H2 O1 Sr1(10-1) [P2_1/m, No. 11]
functional: DFT-r2SCAN
surface energy: 0.3 J/m2

C1 V3(010) [Cmcm, No. 63]
functional: DFT-r2SCAN
surface energy: 2.6 J/m2

S3 Sb1 Sc1(0001) [R-3m, No. 166]
functional: r2SCAN+D4
surface energy: 0.1 J/m2

I4 Mn1 Sn1(100) [C2/m, No. 12]
functional: r2SCAN+rVV10
surface energy: 0.1 J/m2

C3 Hf4 Pd1(01-18) [R-3m, No. 166]
functional: DFT-r2SCAN
surface energy: 1.7 J/m2

Zr3C2 [Fddd], (012) surface
functional: DFT-r2SCAN
surface energy: 2.2 J/m2

Ba2 Ge1 P2(110) [P2_1/c, No. 14]
functional: DFT-r2SCAN
surface energy: 0.6 J/m2

La2MgIrO6 [P21/c], (012) surface
functional: DFT-r2SCAN
surface energy: 1.5 J/m2